Relaxed structures from a DFT study of O on As's site at the As core of the 90° Shockley partial in AlAs (F-43m)

They can include metastable forms and reference structures, such as a clean host or a free molecule. Learned potentials proposed many of the starting structures, and made any amorphous part.

The defect in the dipole's cell (Al288As287O, charge -1), relaxed in r2SCAN:
576
Lattice="19.6482 -19.728 0.0167 22.0094 19.728 -0.0284 0 0 16.0645" pbc="T T T"
Al 22.726 -16.022 0.015
As 22.63 -13.559 0.012
Al 18.003 -12.737 0.01
Al 24.919 -12.695 0.009
As 10.99 -10.276 0.015
As 17.983 -10.269 0.009
As 24.898 -10.246 0.012
Al 20.308 -9.447 0.011
Al 27.208 -9.446 0.014
As 20.356 -6.982 0.013
As 27.239 -6.997 0.019
Al 22.679 -6.152 0.015
Al 8.611 -6.128 0.017
Al 15.721 -6.147 0.006
As 29.62 -3.774 0.001
As 8.516 -3.669 0.021
As 15.859 -3.689 0.004
Al 3.807 -2.863 0.009
Al 18.223 -2.869 0.013
As 18.584 -0.425 0.011
Al 1.094 0.415 0.014
Al 7.928 0.407 0.043
Al 20.906 0.423 0.012
As 21.191 2.876 0.009
As 14.394 3.024 -0.006
Al 30.638 3.607 0.035
Al 23.524 3.709 0.011
Al 16.68 3.759 0.011
As 30.65 6.098 0.002
As 16.749 6.199 0.017
As 23.634 6.169 0.008
Al 12.151 7.002 -0.01
Al 19.045 7.005 0.011
Al 25.97 6.977 0.009
Al 32.987 6.956 -0.009
As 12.144 9.447 0.006
As 26.001 9.445 0.002
As 19.064 9.456 0.014
Al 14.466 10.184 0.027
Al 21.364 10.286 0.001
Al 28.329 10.272 0.006
As 21.32 12.745 -0.006
As 28.3 12.74 -0.007
Al 16.729 13.482 -0.006
Al 23.628 13.569 -0.012
Al 29.56 -6.226 0.08
As 3.434 -0.415 0.071
As 14.461 12.613 0.064
Al 31.942 -3.066 0.19
Al 13.965 0.624 0.262
As 32.469 -0.655 0.545
Al 11.642 0.613 1.369
As 34.772 -0.631 1.706
As 12.26 -3.576 1.863
As 10.96 2.941 1.929
As 16.964 -16.852 2.007
Al 19.276 -16.02 2.017
As 19.169 -13.56 2.017
As 26.061 -13.521 2
Al 14.474 -12.77 2.016
Al 21.481 -12.736 2.019
As 14.48 -10.282 2.012
As 21.455 -10.274 2.018
As 28.332 -10.271 2.016
Al 30.644 -9.514 2.042
Al 9.831 -9.41 2.03
Al 16.816 -9.448 2.019
Al 23.761 -9.44 2.023
As 16.867 -6.976 2.025
As 23.805 -6.983 2.022
As 9.844 -6.913 2.022
Al 19.207 -6.157 2.021
Al 26.116 -6.167 2.023
Al 12.194 -6.063 1.955
As 5.024 -3.671 2.027
As 19.369 -3.694 2.018
As 26.238 -3.71 2.01
Al 35.142 -3.054 1.996
Al 21.723 -2.859 1.997
Al 28.548 -2.901 2.014
Al 14.705 -2.813 1.993
As 28.865 -0.456 1.994
As 22.056 -0.41 2.006
Al 17.537 0.41 2.043
Al 24.426 0.41 1.983
Al 39.301 0.419 1.974
As 4.221 2.871 2.002
As 17.761 2.871 2.019
As 24.703 2.865 1.997
Al 27.081 3.637 2.002
Al 34.178 3.565 1.995
Al 20.064 3.707 2.02
Al 6.483 3.758 1.968
Al 13.225 3.806 1.981
As 27.15 6.12 2
As 34.15 6.072 1.989
As 13.286 6.243 2.018
As 20.173 6.166 2.019
Al 29.495 6.938 2.03
Al 8.708 7.017 1.971
Al 15.6 6.984 2.028
Al 22.485 6.999 2.015
As 15.611 9.424 2.046
As 29.518 9.432 2.01
As 22.519 9.462 2.012
Al 17.903 10.257 2.022
Al 24.838 10.287 2.007
As 17.864 12.71 2.022
As 24.807 12.754 2
Al 20.151 13.552 2.004
Al 27.13 13.591 2.003
As 20.018 16.008 1.98
Al 22.308 16.849 1.98
As 21.979 19.304 1.982
As 30.641 -7.086 2.079
Al 32.955 -6.367 2.098
Al 7.352 -2.791 2.062
As 15.262 -0.414 2.073
Al 4.638 0.423 2.057
As 31.755 2.791 2.072
As 32.928 -3.971 2.182
As 7.02 -0.34 2.183
Al 31.153 0.387 2.291
As 11.787 -0.384 3.683
Al 11.2 -2.759 3.932
As 38.098 -0.422 3.923
Al 35.653 0.348 3.877
As 20.437 -16.852 4.022
Al 22.738 -16.021 4.029
As 15.667 -13.586 4.019
As 22.63 -13.561 4.026
Al 17.993 -12.75 4.023
Al 24.928 -12.729 4.023
As 10.995 -10.286 4.03
As 17.98 -10.283 4.023
As 24.895 -10.273 4.027
Al 20.302 -9.455 4.025
Al 27.198 -9.461 4.026
Al 13.317 -9.407 4.013
As 20.354 -6.993 4.025
As 27.214 -7.015 4.034
As 13.343 -6.913 3.995
Al 22.671 -6.153 4.026
Al 15.703 -6.123 4.03
Al 8.684 -6.012 4.032
As 29.563 -3.798 4.03
As 36.266 -3.764 4.049
As 15.815 -3.655 4.038
As 22.818 -3.696 4.017
As 8.712 -3.493 4.039
Al 3.78 -2.875 4.025
Al 18.204 -2.855 4.021
Al 25.139 -2.853 4.02
As 3.437 -0.421 4.018
As 25.499 -0.414 4.017
Al 1.113 0.419 3.998
Al 14.081 0.401 4.047
Al 20.915 0.417 4.028
As 28.222 2.825 4.038
As 35.421 2.815 3.986
As 14.312 2.879 3.98
As 21.209 2.871 4.017
As 7.558 3.018 4.003
Al 16.615 3.687 4.018
Al 23.544 3.701 4.008
Al 37.758 3.67 3.98
Al 9.858 3.791 3.959
As 16.716 6.145 4.035
As 9.853 6.237 3.972
As 23.651 6.168 4.011
Al 32.991 6.943 4.008
Al 12.15 7.025 4.027
Al 19.019 6.975 4.026
Al 25.986 6.987 4.004
As 19.047 9.433 4.028
As 12.146 9.459 4.046
As 26.025 9.464 4.006
Al 21.35 10.271 4.019
Al 28.358 10.308 4.012
As 21.308 12.731 4.013
As 28.361 12.799 4.003
Al 16.712 13.513 4.037
Al 23.615 13.558 4.006
As 23.48 16.016 3.995
Al 18.862 16.861 3.985
Al 29.517 -6.228 4.07
Al 31.839 -2.972 4.139
As 32.247 -0.632 4.11
As 18.574 -0.412 4.085
Al 27.876 0.358 4.114
Al 30.625 3.593 4.106
As 30.654 6.088 4.059
Al 14.464 10.207 4.063
As 14.447 12.635 4.1
Al 8.042 0.619 4.277
Al 10.362 0.611 5.391
Al 39.286 0.408 5.934
As 10.973 2.948 5.947
As 16.946 -16.86 6.019
Al 19.265 -16.03 6.028
As 19.163 -13.566 6.033
As 26.061 -13.516 6.045
Al 14.498 -12.743 6.025
Al 21.477 -12.741 6.034
As 14.489 -10.266 6.017
As 21.45 -10.278 6.035
As 28.34 -10.262 6.031
Al 9.831 -9.412 6.035
Al 16.823 -9.447 6.029
Al 23.757 -9.442 6.029
As 16.873 -6.982 6.026
As 23.795 -6.984 6.036
As 9.843 -6.915 6.036
Al 19.21 -6.164 6.032
Al 26.102 -6.162 6.031
Al 12.191 -6.064 6.022
As 5.004 -3.703 6.021
As 19.348 -3.706 6.026
As 26.224 -3.712 6.033
As 12.252 -3.574 6.024
Al 21.685 -2.864 6.018
Al 7.318 -2.809 6.03
Al 28.506 -2.793 5.984
As 34.885 -0.461 6.016
As 22.024 -0.418 6.028
Al 24.346 0.428 5.999
As 4.214 2.878 6.026
As 17.741 2.861 6.027
As 24.679 2.88 6.023
Al 34.24 3.638 6.029
Al 13.256 3.747 5.999
Al 20.058 3.689 6.02
Al 27.039 3.701 6.016
Al 6.485 3.762 6.035
As 34.185 6.122 6.016
As 13.276 6.206 6.034
As 20.172 6.153 6.027
As 27.132 6.167 6.024
Al 8.713 7.02 5.99
Al 15.588 6.973 6.045
Al 22.487 6.984 6.019
Al 29.482 6.963 6.046
As 22.519 9.448 6.02
As 29.514 9.45 6.027
Al 17.9 10.246 6.038
Al 24.838 10.27 6.015
As 17.865 12.697 6.037
As 24.801 12.734 6.009
Al 20.148 13.558 6.02
Al 27.121 13.567 6.006
As 20.008 16.018 6.008
Al 22.304 16.856 6.005
As 22 19.316 5.978
Al 30.645 -9.473 6.066
As 30.639 -7.036 6.088
Al 32.944 -6.271 6.112
Al 35.123 -2.914 6.052
Al 14.668 -2.793 6.065
As 29.105 -0.453 6.052
As 6.747 -0.408 6.107
Al 4.473 0.415 6.062
Al 17.37 0.415 6.077
As 31.908 2.762 6.121
As 15.603 9.418 6.07
As 32.902 -3.843 6.159
As 14.984 -0.345 6.192
Al 32.493 0.333 6.265
As 10.219 -0.402 7.687
Al 27.761 0.407 7.841
Al 10.837 -2.784 7.938
Al 36.006 0.401 7.939
As 20.43 -16.853 8.038
Al 22.728 -16.021 8.045
As 15.68 -13.557 8.039
As 22.632 -13.557 8.043
Al 18.006 -12.733 8.043
Al 24.92 -12.693 8.038
As 10.986 -10.282 8.048
As 17.982 -10.269 8.043
As 24.896 -10.243 8.041
Al 13.32 -9.438 8.029
Al 20.307 -9.448 8.045
Al 27.205 -9.447 8.035
As 13.367 -6.96 8.009
As 20.35 -6.986 8.049
As 27.223 -6.995 8.04
Al 15.718 -6.151 8.035
Al 22.671 -6.16 8.046
Al 8.612 -6.128 8.047
As 29.611 -3.762 7.993
As 8.518 -3.669 8.05
As 15.853 -3.693 8.033
As 22.783 -3.699 8.046
Al 3.811 -2.863 8.04
Al 18.215 -2.873 8.039
Al 25.089 -2.844 7.998
As 18.571 -0.43 8.032
As 25.416 -0.403 8.029
As 38.299 -0.438 8.004
Al 1.103 0.417 8.043
Al 20.887 0.422 8.018
As 28.19 2.849 8.025
As 35.474 2.831 8.036
As 7.626 2.889 8.017
As 21.191 2.872 8.034
As 14.398 3.021 8.026
Al 23.523 3.708 8.027
Al 37.791 3.707 8.013
Al 9.879 3.784 7.961
Al 16.685 3.754 8.039
As 9.849 6.233 7.998
As 16.754 6.195 8.048
As 23.635 6.168 8.034
Al 32.977 6.948 8.02
Al 12.145 7.035 8.043
Al 19.051 7 8.037
Al 25.968 6.981 8.036
As 26.001 9.447 8.031
As 19.068 9.451 8.041
Al 21.369 10.281 8.029
Al 28.331 10.271 8.035
As 21.323 12.74 8.023
As 28.301 12.739 8.022
Al 16.711 13.495 8.044
Al 23.631 13.566 8.019
As 23.509 16.025 8.006
Al 18.845 16.824 8.032
Al 29.524 -6.216 8.094
As 36.222 -3.792 8.068
As 3.441 -0.414 8.105
Al 7.928 0.41 8.074
Al 30.606 3.57 8.081
As 30.644 6.074 8.051
As 12.125 9.492 8.08
Al 14.448 10.229 8.074
As 14.422 12.67 8.11
Al 31.912 -3.012 8.223
Al 13.97 0.62 8.29
As 32.426 -0.614 8.654
Al 11.645 0.612 9.4
Al 28.29 -2.696 9.628
As 34.711 -0.615 9.762
As 12.258 -3.578 9.895
As 16.984 -16.842 10.039
Al 19.293 -16.011 10.049
As 19.179 -13.551 10.049
As 26.069 -13.504 10.031
Al 14.471 -12.769 10.046
As 14.474 -10.284 10.045
As 28.338 -10.239 10.047
Al 12.192 -6.065 9.986
Al 14.702 -2.818 10.024
As 28.761 -0.373 9.963
Al 24.282 0.444 10.016
Al 39.353 0.434 10.01
As 4.229 2.879 10.033
As 10.963 2.941 9.96
As 17.764 2.864 10.047
As 24.668 2.884 10.045
Al 34.188 3.573 10.031
Al 20.065 3.701 10.048
Al 27.041 3.674 10.044
Al 6.489 3.771 10.001
Al 13.228 3.805 10.011
As 27.133 6.145 10.049
As 34.14 6.074 10.025
As 13.29 6.245 10.049
As 20.178 6.161 10.047
Al 8.716 7.04 10.005
Al 22.487 6.997 10.043
As 29.515 9.433 10.043
As 22.523 9.459 10.04
Al 24.841 10.287 10.038
As 17.871 12.698 10.048
As 24.812 12.753 10.03
Al 20.159 13.543 10.035
Al 27.134 13.592 10.032
As 20.038 15.999 10.018
Al 22.324 16.848 10.015
As 22.015 19.305 10.026
Al 21.49 -12.728 10.052
As 21.464 -10.267 10.052
Al 16.811 -9.451 10.051
Al 9.827 -9.41 10.059
Al 23.771 -9.435 10.057
Al 30.623 -9.413 10.111
As 16.857 -6.98 10.058
As 23.811 -6.976 10.059
As 9.842 -6.913 10.053
Al 19.196 -6.162 10.055
Al 26.129 -6.191 10.055
As 5.031 -3.67 10.056
As 19.331 -3.699 10.064
As 26.179 -3.721 10.054
Al 35.042 -3.038 10.088
Al 21.667 -2.857 10.055
Al 7.357 -2.79 10.092
As 15.262 -0.421 10.103
As 21.957 -0.406 10.054
Al 4.647 0.43 10.088
Al 17.538 0.404 10.073
As 31.749 2.744 10.15
Al 29.485 6.94 10.061
Al 15.604 6.986 10.054
As 15.613 9.428 10.068
Al 17.91 10.248 10.051
As 30.584 -6.935 10.179
Al 32.923 -6.299 10.15
As 7.026 -0.338 10.215
As 32.739 -3.878 10.331
Al 31.068 0.358 10.418
As 11.789 -0.385 11.714
As 38.122 -0.424 11.935
Al 35.739 0.41 11.864
As 15.676 -13.568 12.049
Al 13.314 -9.408 12.046
As 13.338 -6.915 12.028
Al 11.201 -2.76 11.964
As 25.357 -0.411 12.035
Al 1.138 0.431 12.036
Al 27.663 0.389 11.981
As 14.316 2.87 12.006
As 35.455 2.852 12.014
As 7.561 3.023 12.034
Al 16.619 3.681 12.047
Al 37.795 3.696 12.008
Al 9.861 3.795 11.989
As 9.854 6.244 12.003
Al 32.983 6.947 12.041
Al 12.149 7.034 12.05
As 26.022 9.473 12.046
Al 21.357 10.265 12.05
Al 28.355 10.314 12.043
As 21.319 12.724 12.041
As 28.361 12.804 12.035
Al 23.624 13.556 12.037
As 23.499 16.014 12.024
Al 18.865 16.85 12.002
As 20.454 -16.84 12.055
Al 22.754 -16.005 12.061
As 22.651 -13.541 12.058
Al 18.003 -12.74 12.054
Al 24.95 -12.698 12.055
As 10.989 -10.285 12.062
As 17.982 -10.276 12.055
As 24.937 -10.228 12.06
Al 20.306 -9.453 12.058
Al 27.249 -9.395 12.06
As 20.351 -6.991 12.058
As 27.301 -6.911 12.078
Al 22.667 -6.159 12.061
Al 15.698 -6.125 12.065
Al 8.685 -6.011 12.065
As 36.266 -3.785 12.056
As 15.802 -3.657 12.078
As 22.804 -3.7 12.057
As 8.713 -3.492 12.072
Al 3.794 -2.872 12.056
Al 18.185 -2.855 12.07
Al 25.113 -2.856 12.071
As 3.454 -0.418 12.053
As 18.55 -0.411 12.133
Al 14.085 0.395 12.079
Al 20.879 0.427 12.092
As 28.199 2.813 12.074
As 21.194 2.878 12.06
Al 30.615 3.597 12.145
Al 23.521 3.718 12.052
As 16.722 6.138 12.057
As 30.641 6.088 12.092
As 23.642 6.18 12.052
Al 19.025 6.967 12.054
Al 25.975 7 12.051
As 19.056 9.423 12.054
As 12.146 9.475 12.065
Al 14.47 10.207 12.081
As 14.446 12.637 12.113
Al 16.72 13.489 12.059
Al 29.571 -5.955 12.223
Al 8.044 0.621 12.308
Al 31.415 -3.272 12.353
O 29.749 -4.094 12.561
As 31.127 -0.783 12.709
Al 10.363 0.61 13.421
As 28.87 -0.777 13.77
Al 28.691 -3.255 13.87
As 34.83 -0.496 13.889
As 16.958 -16.854 14.048
As 14.489 -10.262 14.05
As 26.301 -3.781 13.995
Al 35.098 -2.953 14.025
Al 39.295 0.417 13.963
As 10.973 2.945 13.976
Al 13.259 3.738 14.022
As 34.186 6.133 14.044
As 13.282 6.193 14.045
Al 8.714 7.024 14.02
As 24.801 12.737 14.046
Al 20.159 13.553 14.043
Al 27.122 13.568 14.04
As 20.029 16.015 14.016
Al 22.319 16.858 14.025
As 22.004 19.318 14.001
Al 19.277 -16.025 14.06
As 19.167 -13.563 14.064
As 26.063 -13.51 14.077
Al 14.503 -12.738 14.059
Al 21.481 -12.74 14.066
As 21.452 -10.28 14.066
As 28.34 -10.254 14.066
Al 23.76 -9.453 14.063
Al 30.643 -9.477 14.084
Al 9.829 -9.409 14.07
Al 16.825 -9.444 14.062
As 16.873 -6.979 14.059
As 23.783 -7.001 14.068
As 30.65 -7.033 14.12
As 9.841 -6.914 14.07
Al 19.21 -6.16 14.067
Al 26.089 -6.215 14.073
Al 12.19 -6.064 14.057
As 5.007 -3.702 14.057
As 19.353 -3.702 14.064
As 12.248 -3.574 14.06
Al 21.693 -2.864 14.069
Al 7.32 -2.809 14.064
Al 14.663 -2.793 14.105
As 6.75 -0.407 14.14
As 22.021 -0.415 14.078
Al 4.479 0.418 14.099
Al 17.364 0.418 14.128
Al 24.335 0.445 14.07
As 31.929 2.754 14.132
As 4.217 2.883 14.061
As 17.736 2.864 14.065
As 24.667 2.89 14.062
Al 20.051 3.695 14.065
Al 27.028 3.69 14.058
Al 34.257 3.657 14.055
Al 6.487 3.766 14.068
As 20.168 6.157 14.066
As 27.13 6.157 14.06
Al 15.593 6.961 14.065
Al 22.481 6.989 14.061
Al 29.474 6.976 14.076
As 15.615 9.402 14.08
As 22.517 9.451 14.059
As 29.509 9.458 14.057
Al 17.91 10.234 14.062
Al 24.836 10.275 14.055
As 17.879 12.683 14.055
Al 32.97 -6.326 14.158
As 32.881 -3.899 14.17
As 14.979 -0.345 14.231
Al 32.574 0.342 14.365
As 10.219 -0.402 15.719
Al 35.94 0.374 15.885
As 13.37 -6.956 16.043
As 36.258 -3.802 16.023
As 22.869 -3.692 16.048
Al 25.221 -2.876 16.028
Al 10.835 -2.784 15.974
As 25.561 -0.427 15.995
As 38.257 -0.437 15.997
Al 27.949 0.348 15.975
As 28.248 2.807 16.012
As 35.466 2.816 16.046
As 7.624 2.885 16.048
Al 37.786 3.696 16.04
Al 9.877 3.777 15.991
As 9.847 6.224 16.025
As 23.504 16.028 16.038
Al 18.865 16.827 16.024
As 20.428 -16.854 16.073
As 15.677 -13.565 16.069
Al 13.325 -9.433 16.063
